DFT results

amorphous SiO2 with 4.1 OH per nm², H2O adsorbed on a full inhibitor layer of benzotriazole (bound by benzotriazole + OH* → C6H4N3* + H2O; 2.1 per nm²), 1.45 nm² cell | transition-state theory on HSE06-D3(BJ)//r2SCAN+rVV10 (remark: r2SCAN+rVV10 missed its lab check on layers' densities and losses; one patch of a glass that a learned potential made; the slab has a lower form) | Arrhenius activation energy of molecular desorption at 250 °C 0.53 eV | log10 of the first-order rate constant for molecular desorption in s⁻¹ at 150 °C 10.3 | log10 of the first-order rate constant for molecular desorption in s⁻¹ at 250 °C 11.5 | log10 of the first-order rate constant for molecular desorption in s⁻¹ at 350 °C 12.3 | log10 of the first-order rate constant for molecular desorption in s⁻¹ at 450 °C 12.9